Computed values

Crystal, Space group, Theory, Formation enthalpy [eV per atom]
SrAl2C2, "P-3m1, trigonal", HSEsol, -0.18
LiIrPd3Zn3, "R-3m, rhombohedral", DFT-r2SCAN, -0.51
CsRe8Te8Se8Cl31, P1, HSE06+D3, -0.70
AlV2Se4, P-1, r²SCAN+rVV10, -1.01
Ta3Al2C, P4132, DFT-r2SCAN, -0.53
SrZnSbF, P4/nmm, r²SCAN+rVV10, -2.00
ordered Mg0.5Zn0.5SiAs2, "I-4, tetragonal", r²SCAN+rVV10, -0.32
Cu8Cd15BeIn8S32, "P-4, tetragonal", r²SCANh, -0.76
Cu2NiGe, "P-3m1, trigonal", DFT-r2SCAN, -0.04
PtGe11O24, C2, r²SCANh, -1.69
PtTi4O10, "P42/mnm, tetragonal", r²SCAN+U, -2.77
LiSb(BO3)2, R-3, DFT-HSE06, -2.10
ZnTiN2, "Pmc21, orthorhombic", DFT-r2SCAN, -1.06
BaSr2La2ThTe6, "P-4m2, tetragonal", r²SCAN+rVV10, -1.76
InV3O9, "C2/c, monoclinic", DFT-r2SCAN, -2.38
Sr2Sc2GeO3, P4/nmm, DFT-r2SCAN, -2.51